DFT-r2SCAN predicts that tetragonal Sr4InO5 [#79] has a volume of 16.8 Å^3/atom. DFT-r2SCAN predicts that tetragonal Fe7Ir [#139] has a volume of 12.2 Å^3/atom.